First-principles data

When the reaction Si3H8(g) → Si2H5* + SiH3* (dissociative adsorption) at two neighbouring atoms of a step's edge (bare Si and bare Si) on otherwise H-terminated Si(001)-(2×1) with nonrebonded SB steps (4.73 nm² simulation cell) is calculated with r²SCAN+rVV10, the zero-point correction to the activation barrier (from the adsorbed state) is -0.03 eV, the zero-point correction to the transition-state energy (relative to the separated reactants) is 0.00 eV, the zero-point correction to the adsorption energy before reaction is 0.03 eV and the zero-point correction to the reaction energy (from the separated reactants to the product) is 0.07 eV. When the etch step (*O)2SiF2 + H2O(g) → (*O)SiF2(OH) + *OH (H2O breaking the Si-O back bond) on α-quartz SiO2(0001) with 9.7 F per nm² (1.44 nm² cell) is calculated with r²SCAN+rVV10, the zero-point correction to the activation barrier (from the adsorbed state) is -0.06 eV, the zero-point correction to the transition-state energy (relative to the separated reactants) is 0.01 eV, the zero-point correction to the adsorption energy before reaction is 0.07 eV and the zero-point correction to the reaction energy (from the separated reactants to the product) is 0.09 eV. We ran r²SCAN+rVV10 on the reaction Si2H6(g) → Si2H5* + H* (dissociative adsorption) at the two atoms of one dimer (bare Ge and bare Ge) on adsorbate-free Si0.5Ge0.5(001)-(2×1) with its in-plane lattice constrained to that of Si (−2.0%) (2.36 nm² simulation cell) (remark: one random arrangement of the alloy) and found that its zero-point correction to the activation barrier (from the adsorbed state) is -0.04 eV, its zero-point correction to the transition-state energy (relative to the separated reactants) is -0.02 eV, its zero-point correction to the adsorption energy before reaction is 0.02 eV and its zero-point correction to the reaction energy (from the separated reactants to the product) is 0.02 eV. We ran r²SCAN+rVV10 on the reaction O-H* + O-ZnEt* → (O)2Zn* + C2H6 (later ligand exchange; following O-H* + ZnEt2 → O-ZnEt* + C2H6; the grafted Zn is bonded to two O of the surface) on non-crystalline InGaZnO4 with 6.9 surface OH per nm² (1.16 nm² simulation cell) (remark: one patch of a glass that a learned potential made) and found that its zero-point correction to the activation barrier is -0.13 eV. We ran r²SCAN+rVV10 on the ligand transfer F* + HCl → Cl* + HF, which hands Cl to a top Zr atom (originally bonded to 6 F) on (-111) crystal plane of beta-phase ZrF4, as a surface (in-plane supercell area: 1.80 nm2) and found that its zero-point correction to the activation barrier (from the adsorbed state) is -0.03 eV, its zero-point correction to the transition-state energy (relative to the separated reactants) is 0.02 eV, its zero-point correction to the adsorption energy before reaction is 0.05 eV and its zero-point correction to the reaction energy (from the separated reactants to the separated products) is 0.05 eV. When the reaction O-H* + AlMe3 → O-AlMe2* + CH4 (first ligand exchange) on hydroxylated monoclinic HfO2(001), with 7.6 bridging OH per nm² (computational cell spanning 1.06 nm^2) is calculated with r²SCAN+rVV10, the zero-point correction to the activation barrier (from the adsorbed state) is -0.12 eV, the zero-point correction to the transition-state energy (relative to the separated reactants) is -0.02 eV, the zero-point correction to the adsorption energy before reaction is 0.10 eV and the zero-point correction to the reaction energy (from the separated reactants to the separated products) is 0.05 eV. We ran r²SCAN+rVV10 on the etch step CH3F(g) → CH3 (on 3 Mo) + F (on 3 Mo) (CH3F breaking its C-F bond) on bare Mo(110) (1.12 nm² cell) (remark: its electronic state is in doubt) and found that its zero-point correction to the activation barrier (from the adsorbed state) is -0.17 eV and its zero-point correction to the adsorption energy before reaction is 0.04 eV. We ran r²SCAN+rVV10 on the reaction GeH2* → Ge* + H2(g) (elimination from an adsorbed fragment; the group's H leaves with one of its own H atoms) bridging the two atoms of one dimer (Ge and Ge) on clean Ge(001)-(2×1) apart from the reaction site (2.56 nm² simulation cell) (remark: the surface rearranged as it relaxed) and found that its zero-point correction to the activation barrier is -0.08 eV and its zero-point correction to the reaction energy (to the separated products) is -0.13 eV. We ran r²SCAN+rVV10 on the ligand transfer F* + Hacac → acac* + HF, which hands acac to a top Al atom (originally bonded to 4 F and 2 O) on amorphous AlOF (1.39 nm² cell) (remark: one site of one small amorphous model; the starting site has a lower form) and found that its zero-point correction to the activation barrier (from the adsorbed state) is -0.13 eV, its zero-point correction to the transition-state energy (relative to the separated reactants) is -0.10 eV and its zero-point correction to the adsorption energy before reaction is 0.03 eV. We ran r²SCAN+rVV10 on the reaction Al(CH3)3(g) → Al(CH3)2* + CH3* (dissociative adsorption) at the two atoms of one dimer (bare As and bare As) on clean β2(2×4) reconstruction of GaAs(001) (top-dimer site, 2.55 nm² simulation cell) and found that its zero-point correction to the activation barrier (from the adsorbed state) is -0.01 eV, its zero-point correction to the transition-state energy (relative to the separated reactants) is 0.06 eV, its zero-point correction to the adsorption energy before reaction is 0.07 eV and its zero-point correction to the reaction energy (from the separated reactants to the product) is 0.09 eV. When the reaction Sn (adatom) + Sb (top layer) → Sn (top layer) + Sb (adatom) (an adatom's exchange into the top layer) on clean antimony-terminated silicon (001) surface, 2×1 (2.36 nm² simulation cell) is calculated with r²SCAN+rVV10, the zero-point correction to the activation barrier is -0.01 eV. We ran r²SCAN+rVV10 on the etch step (*N)3SiF + H2O(g) → (*N)2SiF(OH) + *NH (H2O breaking the Si-N back bond) on a-Si3N4 with coverages of 4.3 nm⁻² for F and 4.3 nm⁻² for NH (attack on the 1.80 Å bond of the Si with pre-reaction bonds to F (1.58 Å) and N (1.73, 1.77, 1.80 Å), in a cell of 1.16 nm²) (remark: one patch of a glass that a learned potential made; one site of one small amorphous model; the surface is metastable, as it has a lower form) and found that its zero-point correction to the activation barrier (from the adsorbed state) is -0.04 eV, its zero-point correction to the transition-state energy (relative to the separated reactants) is 0.06 eV and its zero-point correction to the adsorption energy before reaction is 0.1 eV. When the reaction H(g) + CH3* → CH2* + H2(g) (abstraction by a radical) at a surface C atom on otherwise H-covered diamond(111) (a neighbouring C bears H, 0.88 nm² cell) is calculated with r²SCAN+rVV10, the zero-point correction to the activation barrier (from the adsorbed state) is -0.08 eV, the zero-point correction to the transition-state energy (relative to the separated reactants) is -0.05 eV, the zero-point correction to the adsorption energy before reaction is 0.03 eV and the zero-point correction to the reaction energy (from the separated reactants to the separated products) is -0.13 eV. We ran r²SCAN+rVV10 on the reaction O-H* + InMe3 → O-InMe2* + CH4 (first ligand exchange) on hydroxylated monoclinic ZrO2(-111), with 4.5 bridging OH per nm² (computational cell spanning 1.33 nm^2) and found that its zero-point correction to the activation barrier (from the adsorbed state) is -0.13 eV, its zero-point correction to the transition-state energy (relative to the separated reactants) is -0.06 eV and its zero-point correction to the reaction energy (from the separated reactants to the separated products) is 0.03 eV. When the reaction HfCl4 → HfCl3* + Cl* (dissociative adsorption) on clean RuO2(110) (1.18 nm² simulation cell) is calculated with r²SCAN+rVV10 (remark: r2SCAN+rVV10's magnetism here may be an artefact), the zero-point correction to the activation barrier (from the adsorbed state) is -0.02 eV, the zero-point correction to the transition-state energy (relative to the separated reactants) is 0.02 eV, the zero-point correction to the adsorption energy before reaction is 0.04 eV and the zero-point correction to the reaction energy (from the separated reactants to the product) is 0.03 eV. We ran r²SCAN+rVV10 on the ligand transfer F* + Al(CH3)3 → CH3* + AlF(CH3)2, which hands CH3 to a top La atom (originally bonded to 9 F) on LaF3(0001) (1.33 nm² cell) and found that its zero-point correction to the activation barrier (from the adsorbed state) is -0.01 eV, its zero-point correction to the transition-state energy (relative to the separated reactants) is 0.05 eV and its zero-point correction to the adsorption energy before reaction is 0.07 eV. We ran r²SCAN+rVV10 on the reaction O-H* + HfCl4 → O-HfCl3* + HCl (first ligand exchange) on hydroxylated α-Al2O3(1-102), with 4.1 terminal OH and 4.1 bridging OH per nm² (1.22 nm² simulation cell) and found that its zero-point correction to the activation barrier (from an intermediate) is -0.13 eV, its zero-point correction to the transition-state energy (relative to the separated reactants) is -0.06 eV, its zero-point correction to the adsorption energy before reaction is 0.06 eV and its zero-point correction to the reaction energy (from the separated reactants to the separated products) is -0.10 eV. We ran r²SCAN+rVV10 on the reaction EtSH → SEt* + H* (dissociative adsorption) on uncovered W(110) surface (1.13 nm² simulation cell) and found that its zero-point correction to the activation barrier (from the adsorbed state) is -0.05 eV, its zero-point correction to the transition-state energy (relative to the separated reactants) is 0.00 eV, its zero-point correction to the adsorption energy before reaction is 0.05 eV and its zero-point correction to the reaction energy (from the separated reactants to the product) is -0.01 eV. When the reaction GeH4(g) → GeH3* + H* (dissociative adsorption; GeH3 goes to the Ge atom and H to the Ga atom) at the two atoms of one dimer (bare Ge and bare Ga) on clean Ge(001)-2×1 (2.56 nm² cell) is calculated with r²SCAN+rVV10, the zero-point correction to the activation barrier (from the adsorbed state) is -0.04 eV, the zero-point correction to the transition-state energy (relative to the separated reactants) is -0.03 eV, the zero-point correction to the adsorption energy before reaction is 0.01 eV and the zero-point correction to the reaction energy (from the separated reactants to the product) is 0.01 eV. When the reaction N2(g) → N2* (addition to dangling bonds; one N atom bonds to each site) at an atom of a step's edge and the lower terrace's nearest (bare Si and bare C) on otherwise hydrogen-covered (000-1) face of 4H-SiC with bilayer steps (2.62 nm² simulation cell) is calculated with r²SCAN+rVV10, the zero-point correction to the activation barrier (from the adsorbed state) is -0.04 eV, the zero-point correction to the transition-state energy (relative to the separated reactants) is 0.03 eV and the zero-point correction to the reaction energy (from the separated reactants to the product) is 0.09 eV. We ran r²SCAN+rVV10 on the etch step Br2(g) → Br (on 1 O) + Br (on 1 Ti) (Br2 breaking its Br-Br bond) on clean (101) face of anatase-phase TiO2 (lateral cell size: 1.16 nm²) and found that its zero-point correction to the activation barrier (from the adsorbed state) is -0.02 eV, its zero-point correction to the transition-state energy (relative to the separated reactants) is -0.01 eV, its zero-point correction to the adsorption energy before reaction is 0.01 eV and its zero-point correction to the reaction energy (from the separated reactants to the product) is 0.00 eV. When the reaction Si2H6(g) → Si2H5* + H* (dissociative adsorption; Si2H5 goes to the Ge atom and H to the Sn atom) at the two atoms of one dimer (bare Ge and bare Sn) on otherwise H-saturated Ge(001)(2×1) (2.56 nm² simulation cell) is calculated with r²SCAN+rVV10, the zero-point correction to the activation barrier (from the adsorbed state) is -0.07 eV, the zero-point correction to the transition-state energy (relative to the separated reactants) is -0.05 eV, the zero-point correction to the adsorption energy before reaction is 0.02 eV and the zero-point correction to the reaction energy (from the separated reactants to the product) is 0.01 eV. We ran r²SCAN+rVV10 on the etch step *ReO + *O → ReO2(g) (the Re is an adatom, and takes O from the terrace) on O-covered Re(0001) (1.0 O atoms per nm² on the terrace) (in-plane supercell area: 1.05 nm2) and found that its zero-point correction to the activation barrier is -0.02 eV. We ran r²SCAN+rVV10 on the reaction OH* + MeSO3H → O3SMe* + H2O (surface group's replacement) on hydroxylated MgO(111), with 13.1 bridging OH per nm² (0.91 nm² cell) (remark: the saddle covers only a later part of the step; the saddle may be that of another motion) and found that its zero-point correction to the activation barrier (from the start of the path) is -0.01 eV and its zero-point correction to the transition-state energy (relative to the separated reactants) is 0.01 eV.